Computed values

Compound  Symmetry  Case  Theory  Calculated band gap [eV]
CsRbAg6TeS3  #8  -  GGA-PBEsol  1.63
TaMnPt2  #139  (100) face, 5.8 Å slab  LDA  0.00
BaYLiSe3  #11  -  HSE  2.27
IrPtGe4  -  (110) film, about 8 Å thick  HSEsol  0.00
Ba5Ca  -  (10-10)-oriented film, t_film ≈ 13 Å, surface ∥ parent {11-20}_hex, Mg replacing the outermost Ba  HSE  0.00
Pb2Sn2SeS2Te  Amm2  -  HSE  0.43
PtPd4Cu4  #139  (001) face, 3.7 Å slab  HSE  0.00
Ca2Zn3Ge  #26  (110) face, 3.8 Å slab  HISS  0.00
CuSnSb  #216  (110) face, 11.4 Å slab  r²SCAN+SOC  0.00
ScV2Ga4  I4/mmm  (101) surface, 12.0 Å film  r²SCAN+D3(BJ)-ATM  0.00
HfTiS4  #12  two-dimensional crystal, 4 layers thick  HISS  1.56
ScAlN2  #129  (101) face, 11.5 Å slab  HSE  0.81
Ru3Ir  #59  (100) face, 6.4 Å slab  HSE  0.00
Hf3Zr2CN4  #139  (110) face, 4.5 Å slab  HSE  0.00
Cs2UBr6  Fm-3m  (111) surface, 19.1 Å film  PBEsol+SOC  0.17
Rh3Pt7  #12  (100) face, 20.6 Å slab  r²SCAN+SOC  0.00
Mo4Rh5Zn  #123  (101) face, 10.8 Å slab  GGA-PBEsol  0.00
Au3Bi5Sb  #157  (10-10) face, 11.7 Å slab  vdW-DF-cx  0.00
TiNb2  #63  (001) face, 7.1 Å slab  GGA-PBEsol  0.00
Mg3Y2Co2  #65  (100) face, 5.6 Å slab  HISS  0.00
AgBiF4  P4/mmm  (101) surface, 6.5 Å film  vdW-DF3-opt2  2.54
Hf4CN3  #123  (110) face, 9.1 Å slab  HSE  0.00
HfZr2TiN4  #12  (010) face, 6.3 Å slab  HSE  0.00
Ta4N5  #87  (100) face, 13.6 Å slab  EV93  0.00